Computed values

| formula | case | theory | result |
|---|---|---|---|
| the gas-phase abstraction Rh(cod)Cp + H → Rh(cyclo[CH2CH2CHCHCH2CHCHCH])Cp + H2 | cod: 1,5-cyclooctadiene | ωB97X-D3(BJ) | Hirshfeld charge of Rh in the first product 0.35 e; internuclear distance R(H–H) of the bond created in the second product 0.76 Å; Mayer bond order of the newly formed hydrogen–hydrogen bond in the second product 1.00 |
| Rh(CO)2 + HCl abstraction channel of the gas-phase H + RhCl(CO)2 reaction | - | ωB97X-D3(BJ) | Hirshfeld charge of Rh in the first product 0.03 e; d(H–Cl) of the new bond in the second product 1.28 Å; MBO of the newly formed H–Cl bond in product 2 0.99 |
| gas-phase abstraction Rh(acac)(cod) + H → Rh(cyclo[CH2CH2CHCHCH2CHCHCH])(acac) + H2 | acac: acetylacetonate, cod: 1,5-cyclooctadiene | ωB97X-D3(BJ) | Hirshfeld charge of Rh in the first product 0.35 e; internuclear distance R(H–H) of the bond created in the second product 0.76 Å; Mayer bond order of the newly formed hydrogen–hydrogen bond in the second product 1.00 |
| gas-phase abstraction Rh(Me-amd)(CO)2 + H → Rh(CH3NC(CH2)NCH3)(CO)2 + H2 | Me-amd: N,N'-dimethylacetamidinate | ωB97X-D3(BJ) | Hirshfeld charge of Rh in the first product 0.22 e; internuclear distance R(H–H) of the bond created in the second product 0.76 Å; Mayer bond order of the newly formed hydrogen–hydrogen bond in the second product 1.00 |